DFT results

beta-Si3N4 (P63/m), Al replacing Si (AlSi), charge -1, Cs symmetry by RPBE at r2SCAN's lattice → average Al–N bond length over 4 bonds to the defect Al 1.828 angstrom